DFT results

According to r²SCAN, Mg3BN3 (P63/m, #176) (under 9 GPa pressure) has a lowest optical phonon at the zone centre (negative if imaginary) of 259.5 cm⁻¹, a mean lattice thermal conductivity at 300 K of 24.58 W/(m K), a lattice thermal conductivity across the c axis at 300 K of 23.80 W/(m K), a lattice thermal conductivity along the c axis at 300 K of 26.14 W/(m K) and a mean lattice thermal conductivity at 300 K with a single isotope of each element of 25.60 W/(m K).